First-principles data

Q: What does r²SCAN on HSE06 geometries give for the chlorine–gallium complex (Cl_O–Ga_Zr) in monoclinic zirconium dioxide (P2_1/c, #14) (charge +1, spin 1/2, on the O site with 3 Zr at a mean 2.09 Å, about C1 symmetry, nucleus: Zr with 7 O at 2.05 to 2.30 Å, 2.05 Å from the atom with the most spin) (remark: this charge is never the stable one)?
A: The quadrupole coupling eQVzz/h of ⁹¹Zr is 44.3 MHz and the net spin on the atom (in its Voronoi cell) is -0.019 electrons.